r²SCAN+rVV10 gives a surface O atom (bonded to 2 H and Hf; donating an H bond to O; 0.1 Å above the adsorbate-free surface's top heavy atom) beside intact adsorbed ZrCl4 on monoclinic HfO2(-111) hydroxylated to 2.3 bridged and 2.3 terminal OH groups/nm² (adsorbate coverage of 0.76 per nm²) (remark: at best metastable, as a reacted form is lower; a bond of the surface opens) a length of the shortest oxygen–hydrogen bond of 0.96 Å, a max. O-H bond distance of 0.99 Å, a length of the O–Hf bond of 2.26 Å and a H···O hydrogen-bond length (as donor) of 1.74 Å.